Formula, Symmetry, Theory, Result
Hg2SiTe4, "I-42m, #121", DFT (LDA), lowest optical phonon at the zone centre (negative if imaginary) 38.79 cm⁻¹
Li2CdSn, "F-43m, #216", optB88-vdW, volume 20.0 Å³/atom